[HSE06] beta-Si₃N₄, O–vacancy complex (O_N–V_N), on the N site with 3 Si neighbours at a mean 1.73 Å and the N site with 3 Si neighbours at a mean 1.74 Å, net spin 0 μB at charge 0 and 1 μB at charge -1, in a metastable form at charge -1 (remark: such barriers missed their lab check, and real ones can be far lower): Marcus capture barrier (electron capture at charge 0) = 0.02 eV
[DD-r²SCAN] bixbyite In2O3 in Ia-3, Al on In's site next to Mo on In's site, in its lowest form at each charge (remark: not checked against measurements): relaxation volume (charge +1, Fermi level at the valence band top) = -14.8 Å³, relaxation volume (charge +1, Fermi level at the conduction band bottom) = -9.1 Å³
[PBE0-D3(BJ)] gas-phase reaction Ir2Cl6 → 2 IrCl3 (remark: not checked against measurements; an entropy counts only the lowest spin's states; a ground state's spin is unsure): dissociation enthalpy at 298 K = 216.4 kJ/mol, reaction entropy at 298 K and 1 bar = 216 J/(mol K)
[DD-PBE0 on HSE06 geometries] ordered Hf₀.₅Zr₀.₅O₂ in Pc, monoclinic, Al–W complex (Al_Zr–W_Hf), polar orthorhombic phase, Hf and Zr in alternate (001) planes, charge 0, spin 1/2, about C1 symmetry, nucleus: Zr with 7 O at 2.03 to 2.31 Å, 3.45 Å from the atom with the most spin (remark: hardly checked against measurements for such a metal; the isotropic part is numerically unsure by about 3 MHz; the isotropic part lacks core polarization): isotropic ⁹¹Zr hyperfine coupling a = -9.04 MHz
[HSE06] amorphous gallium-zinc oxide (1:5 Ga:Zn), O vacancy with one H 2.4 Å away (charge 0; as H on metal; the missing O was bonded to 1 Ga and 3 Zn; the metals nearest to the vacant site are Ga at 1.7 Å, Zn at 2.1 Å, Zn at 2.1 Å, Zn at 2.5 Å and Ga at 3.2 Å) (remark: not checked against measurements; a learned potential made the glass): energy relative to the mean of the two neighbouring charge states (positive if this form is never stable) = 1.44 eV
[r2SCAN] orthorhombic TiSi in Pnma, orthorhombic, bound He–vacancy pair, with the vacancy on the Si site,, He next to 3 Ti (remark: not checked against measurements): binding energy of interstitial He to the vacancy (positive if they attract, without zero-point energy) = 2.91 eV, binding energy of interstitial He to the vacancy (positive if they attract, with zero-point energy) = 2.92 eV
[r2SCAN] cubic BAs, Ge–vacancy complex (Ge_B–V_B), in the lowest form on its migration path (remark: not checked against measurements): lowest principal value of the elastic dipole (positive if it expands the crystal) (charge -2, Fermi level at the valence band top) = 9.9 eV, middle principal value of the elastic dipole (positive if it expands the crystal) (charge -2, Fermi level at the valence band top) = 12.6 eV, highest principal value of the elastic dipole (positive if it expands the crystal) (charge -2, Fermi level at the valence band top) = 13.5 eV
[r²SCAN+rVV10] tantalum-doped 2H-MoTe₂ (P63/mmc) at a doping level of 2.6×10²⁰ atoms/cm³ (2% Mo-site substitution), bulk layered crystal, periodic array of neutral dopants, at the undoped r2SCAN+rVV10 lattice, site symmetry -6m2 (remark: not checked against measurements): mean nearest-neighbor distance of Ta = 2.763 Å, displacement of Ta from the lattice site = 0.00 Å, mean nearest-neighbor distance of the replaced atom in the undoped host = 2.722 Å
[optB86b-vdW] bilayer of α-In2Se3-type Al2Te3 (fourfold side down) sliding from AbBcA BaAcB to AbBcA CbBaC stacking, sites lettered from the bottom, anions in capitals (remark: not checked against measurements; rough, as the gap is nearly or fully closed; sensitive to the choice of valence shells; a change to the β form may be easier than sliding): sliding barrier (out of AbBcA BaAcB stacking) = 20.75 meV per unit cell, sliding barrier per area (out of AbBcA BaAcB stacking) = 1.432 meV/Å², sliding barrier (out of AbBcA CbBaC stacking) = 20.45 meV per unit cell
[rev-vdW-DF2] reaction Ni(CH3N(CH3)CH2C(CH3)O)(dmap)* → Ni(dmap)* + CH3N(CH3)CH2C(CH3)O* on Ni-terminated δ-Ni2Si(100) (axes b < a < c), dmap: 1-dimethylamino-2-propoxide: Ni-N distance in the transition state (breaking bond) = 3.03 Å, magnitude of the transition state's imaginary frequency (rigid slab) = 21 cm-1, net Bader charge on the adsorbate in the transition state = -0.89 e
[HISS] monoclinic ZrO₂ in P2₁/c, monoclinic, interstitial N (Nᵢ), net spin 0 μB at charge +3 and 1 μB at charge +2: mass-weighted displacement ΔQ between the charge states (+3/+2) = 2.09 amu^½ Å, largest displacement of an atom between the charge states (+3/+2) = 0.14 Å
[LC-ωPBE-D3(BJ)/SMD//B3LYP-D4] wet-etch step in which aqueous HF₂⁻ and NH₄⁺ together break the Ge-Si bond of the SiGe model GeH₃-SiH₃, 3 further explicit waters, etchant at 1 mol/L, its parts already together, direct path with no adduct (remark: this method missed its lab check; the change with temperature is unreliable; ωB97M-V's barriers for Ge and SiGe are far above those from measured etch rates): log10 of the Eyring rate per bond in s⁻¹ (80 °C, 1 mol/L of preassociated etchant) = -13.8